Calculated properties

crystal & functional & base-10 logarithm of the telegraph noise in µV \\
\hline
threefold F in HfO2, 3 nm on 1.6 nm of SiO2 with a dipole of +0.2 V & HSE06 trap levels in a Markov noise model with charge-sheet steps & 2.24 \\